{"formula": "AlCo4Nb", "sg": "Pmma, no. 51", "case": "2 + 2 superlattice", "xc": "PBEsol+DMFT", "largest local d moment surviving at long times in the paramagnet [μB]": 0.469, "max. d-shell μ_inst [μB]": 1.748, "quasiparticle mass enhancement": 1.614}
{"formula": "SrCaRh2O2", "sg": "P-4m2", "case": "1 + 1 superlattice", "xc": "PBEsol+DMFT", "largest local d moment surviving at long times in the paramagnet [μB]": 0.283, "max. d-shell μ_inst [μB]": 1.165, "quasiparticle mass enhancement": 1.398}
{"formula": "AuCaCoGe2", "sg": "I-4m2, no. 119", "xc": "PBEsol+DMFT", "largest local d moment surviving at long times in the paramagnet [μB]": 0.784, "max. d-shell μ_inst [μB]": 1.530, "quasiparticle mass enhancement": 2.305}
{"formula": "FeRuTa4V2", "sg": "P4/mmm, no. 123", "case": "1 + 1 superlattice", "xc": "PBEsol+DMFT", "largest local d moment surviving at long times in the paramagnet [μB]": 0.342, "max. d-shell μ_inst [μB]": 1.820, "quasiparticle mass enhancement": 1.307}
{"formula": "Ti3Mn3O", "sg": "P-31m", "case": "2 + 2 superlattice", "xc": "PBEsol+DMFT", "largest local d moment surviving at long times in the paramagnet [μB]": 3.137, "max. d-shell μ_inst [μB]": 3.421}
{"formula": "Cd4CoCu3", "sg": "P4/mmm, no. 123", "xc": "PBEsol+DMFT", "largest local d moment surviving at long times in the paramagnet [μB]": 0.756, "max. d-shell μ_inst [μB]": 1.447, "quasiparticle mass enhancement": 1.913}
{"formula": "IrMg2RuZn2", "sg": "Amm2, no. 38", "case": "1 + 1 superlattice", "xc": "PBEsol+DMFT", "largest local d moment surviving at long times in the paramagnet [μB]": 0.337, "max. d-shell μ_inst [μB]": 1.388, "quasiparticle mass enhancement": 1.347}
{"formula": "PdNi3", "sg": "P63/mmc", "xc": "PBEsol+DMFT", "largest local d moment surviving at long times in the paramagnet [μB]": 0.471, "max. d-shell μ_inst [μB]": 1.045, "quasiparticle mass enhancement": 2.805}